Computed values

[SOGGA] Al4PAs2Sb in R3m, uniaxial strain ε = +2% along [0001]: mean atomic volume = 24 A^3/atom